crystal & case & functional & remark & result \\
\hline
AlCl3 adsorbed on bare zinc-blende ZnS(110) & coverage 0.82 per nm², intact & rev-vdW-DF2//r2SCAN+rVV10 & the same calculation in r2SCAN+rVV10 missed its lab check; counts from the monomer, though the vapour can be largely dimers & ΔE$_{ads}$ (negative means binding) -1.78 eV \\
bare Ag(111) substrate & ordered monolayer of the thiol C6H5F9S (R-SH → RS* + ½ H2, R = 1H,1H,2H,2H-perfluorohexyl), 2.78 molecules per nm², 1 per cell & rev-vdW-DF2 & not checked against measurements; without the metal adatoms that real thiolates bind & reaction energy per molecule relative to the uncoated surface and gas-phase molecules (negative = favorable) -1.12 eV; monolayer formation energy per unit area from the uncoated surface and the gas (negative if favourable) -3.1 eV/nm² \\